1. orthorhombic SnZrLi₈O₈ (#38): HSE computed band gap 5.04 eV
2. orthorhombic Zn₄RuMn (#71): GGA-PBEsol (remark: not the ground state) density of states within about 0.2 eV of the Fermi level 0.363 states/eV per atom, spin polarisation near the Fermi level -8.67 %, shear modulus (Hill average) 76.96 GPa, Young's modulus (Hill average) 196.3 GPa, largest spin moment on one atom 3.507 μB, Poisson's ratio (Hill average) 0.276
3. Pt3CuNiAl3 (I4mm), +1% biaxial strain in the (100) plane: r²SCAN volume 14.1 Å³ per atom
4. tetragonal CrHfN (#129), +1% uniaxial strain parallel to [001]: GGA-PBEsol density of states within about 0.2 eV of the Fermi level 0.521 states/eV per atom, energy relative to the unstrained cell 1.339 meV/atom, uniaxial stress, positive in tension 3.976 GPa